Simulation summary

Calculations on LaAgPdIn (space group R3m) with PET-OMat-S (machine-learned potential) yield an incompressibility of 63 GPa.
Calculations on bismuth niobate (space group Cmc21) (under uniaxial strain of +2.25% in the [010] direction) with r2SCAN yield a largest Bi–ligand distance in the first coordination shell of 2.844 angstrom and an average lateral strain of -0.206 %.
Calculations on Ga2SnS (space group I-42d) with PBEsol yield a C44 of 33.84 GPa, a largest normal-mode wavenumber at the simulation cell's Brillouin-zone center of 258.6 cm^-1, a Voigt-Reuss-Hill Poisson ratio ν_VRH of 0.287, a longitudinal acoustic velocity (polycrystalline average) of 4.176 km s⁻¹, a transverse acoustic velocity vT in polycrystalline form of 2.283 km s⁻¹ and an elastic-constant Debye temperature TD of 260.3 K.
With MACE-MPA-0 (machine-learned potential), we obtain for Pt2NiGa (space group P4/mmm) a minimum optical phonon frequency ω_min at the Γ point (imaginary modes negative) of 83.94 cm^-1.